bare Ge(100), with buckled dimers (p(2×2)), reaction SiCl4 → SiCl3* + Cl* (dissociative adsorption), 1.28 nm² cell
functional: transition-state theory on r²SCAN+rVV10
remark: this method missed its lab check on barriers
lg(r/s⁻¹) per free surface site, gas → TS, 1 Torr, 100 °C: 0.6
lg(r/s⁻¹) per free surface site, gas → TS, 1 Torr, 200 °C: 0.8
lg(r/s⁻¹) per free surface site, gas → TS, 1 Torr, 300 °C: 0.9
lg(r/s⁻¹) per free surface site, gas → TS, 1 Torr, 400 °C: 1.1
log₁₀ of the first-order rate constant for reaction from the adsorbed state, in s⁻¹, at 100 °C: 6.4
log₁₀ of the first-order rate constant for reaction from the adsorbed state, in s⁻¹, at 200 °C: 7.6

amorphous mixed oxide of indium, gallium and zinc in the atomic proportions 1:4:1, O atom (bonded to 1 In and 2 Ga at 1.82 to 2.12 Å), pristine, quenched model 3
functional: r²SCAN with semicore states
remark: such values missed their lab check; a learned potential made the glass
C_Q(¹⁷O): 5.07 MHz

interstitial C near the interface of amorphous HfO2 on amorphous InGaZn4O7, 0.4 Å into the amorphous HfO2 from interface 2, bonded to 3 O at charge +4, bonded to 2 O + 1 Zn at charge +2, Fermi level at the VBM of amorphous InGaZn4O7, against graphite
functional: HSE06
remark: one site in one model; not converged with the cell's size; not checked against measurements
ΔH_f (q = +3): -5.28 eV

bare (010) surface of NiSi (space group Pnma, b < a and b < c), C atom (bonded to O and Ni) of intact adsorbed Ni(CO)4, 0.89 nm⁻² coverage
functional: RPBE ΔSCF on r²SCAN+rVV10 geometries
remark: not checked against measurements; the thin slab distorts; the surface is metastable, as it has a lower form; partly dissociated, with a bond stretched by over 18%; at best metastable, as a reacted form is lower
C 1s CLS with the bare substrate's work function added, vs. gaseous Ni(CO)4 (C site bonded to O and Ni): -2.94 eV